First-principles data

Q: What does HSE give for Re₄Li₄O₇SeF₁₆ (P1)?
A: The calculated electronic band gap Eg with SOC included is 2.19 eV.

Q: What does HSE give for Re₄AgLi₃O₈F₁₆ (Pmm2)?
A: The calculated electronic band gap Eg with SOC included is 2.19 eV.

Task: estimate the HSE06, changed by as much as spin-orbit coupling changes PBE's result for ThPbF₈ (P-1) (gap: HSE06, wavelength: 589, thickness: 500).
Answer: calculated electronic band gap Eg with SOC included 4.88 eV